Computed values

crystal & space group & theory & adsorption energy of whole NH3 in r2SCAN [eV] \\
\hline
PrNi2Si2(001) surface & I4/mmm & r2SCAN meta-GGA & -0.75 \\